Ca2O6ScTa [P-1] was studied in DFT (r2SCAN), where its electronic permittivity equals 4.35, its lowest optical vibration at Γ equals -21 cm⁻¹ and its highest vibration at Γ, with the longitudinal shift equals 835 cm⁻¹. As4BeCdGe2 [I-4] was studied in DFT (r2SCAN), where its lattice thermal conductivity in its best direction at 300 K by the Boltzmann equation in r2SCAN equals 15.13 W/(m K). Within DFT (r2SCAN), a (201)-oriented surface of InPb2Se4Tl [Cmmm] is found to have a surface energy of 0.2 J/m². PbTe2 [Pa-3] was studied in DFT (r2SCAN), where its formation energy equals -0.3 eV per atom. Within Boltzmann equation in PET-MAD, on a structure that the potential relaxed and DFT didn't, MoC [I41md] (temperature: 300) (remark: without scattering by electrons; metallic, and in good metals electrons carry most of the heat; the lattice part leaves out scattering by electrons, so may be too high) is found to have a lattice thermal conductivity along b at 300 K by the Boltzmann equation in a learned potential of 76.81 W/(m K) and a lattice thermal conductivity along c at 300 K by the Boltzmann equation in a learned potential of 53.61 W/(m K). O13P2W3 [Pnma] was studied in r2SCAN+rVV10, where its spin polarisation of the current, negative for the minority spin equals -1 % and its ratio of the highest to the middle plasma frequency equals 1.8. Rh2ScTe2Tm [P-4m2] (elements: Sc and Tm) was studied in r2SCAN+rVV10, where its energy of the cheapest swap of Sc and Tm equals -0.02 eV. Bi2CaO4 [C2/c] was studied in r2SCANh, where its calculated least direct gap equals 3.78 eV, its calculated band gap with spin-orbit coupling equals 3.61 eV, its density equals 7.03 g/cm³ and its energy above competing phases equals -16 meV/atom. Within DFT (PBEsol), Al3Ga4Mg [P4/mmm] is found to have a volume of 17 Å³ per atom. The (211) surface of NOF3 [Pnma] was studied in r2SCAN+rVV10 (remark: perhaps lowered by a distortion), where its surface energy equals 0.1 J/m². Within AMSET without the carriers' screening of phonons (r2SCAN's bands fitted to HSE06's, with spin-orbit coupling), Cu2CdP8 [P1] is found to have a share of polar phonons in the pure crystal's scattering of holes at 300 K of 96 %, a ratio of the best axis's peak power factor with holes at 300 K by AMSET to the worst axis's at that doping of 3.0, a peak power factor with holes at 300 K by AMSET along the best axis of 18.8 μW/(cm K²), a conductivity with 10¹⁹ holes per cm³ at 300 K by AMSET of 131 S/cm and a mobility with 10¹⁹ holes per cm³ at 300 K by AMSET of 82 cm²/(V s). Experiment gives Ge3O8Zn2 (P4332) a density of 5.72 g/cm³ (ordered spinel, X-ray density). Ge3O8Zn2 [P4_332] was studied in DFT (r2SCAN), where its density equals 5.68 g/cm³, its energy above competing phases equals 6 meV/atom and its cohesive energy equals 4.61 eV/atom.